Computed values

orthorhombic W₃C in Pnma, no. 62, under biaxial strain of -0.8% in the (010) plane by MACE-MPA-0 (machine-learned potential) -> average volume per atom 13.1 Å³/atom
TiTaMo4 in P2/m by DFT-r2SCAN -> average volume per atom 16.1 Å³/atom